First-principles data

A neutral Al-on-In antisite defect in InAl2BN4 in P-42m (32-atom supercell, referenced to the pure elements) was studied in LDA, where its energy of formation equals -3.65 eV.
Within r2SCAN, RbMo3Se3(0001) surface in P6_3/m (film thickness 4.5 Å) is found to have a specific surface energy of 0.89 J/m2.
La2RuNi3Si4 in P-4m2 was studied in vdW-DF3-opt1, where its near-Fermi-level density of states (DOS, window half-width ≈ 0.4 eV) equals 0.501 states/eV per atom.
Within HSE06, a neutral Zr-on-Ga antisite defect in Zr3GaC2 in P6_3/mmc (36-atom supercell, referenced to the pure elements) (remark: doubtful: it includes the strain energy of another functional's geometry) is found to have an energy of formation of 2.13 eV.
ScPdP(10-10) surface in P-62m (film thickness 17.0 Å) was studied in HISS (remark: doubtful: it includes the strain energy of another functional's geometry), where its specific surface energy equals 1.81 J/m2.
Hf substituting for W in D019 WCo3 in P63/mmc (1 in 6) was studied in HSE06 (remark: doubtful), where its net spin magnetic moment per cell equals 15.05 Bohr magnetons and its maximum spin magnetic moment on a single atom equals 1.313 Bohr magnetons.
Within r2SCAN, silver orthophosphate in P-1 is found to have a lattice constant a of 4.943 Å, a lattice parameter b of 5.572 Å and a unit-cell edge length c of 9.321 Å.
A (100) film of MoRu2Ni (about 8 Å thick ({11-20} on the underlying hexagonal axes), with Cu for the outermost Ni) was studied in HSEsol, where its near-Fermi-level density of states (DOS, window half-width ≈ 0.2 eV) equals 0.735 states/eV per atom.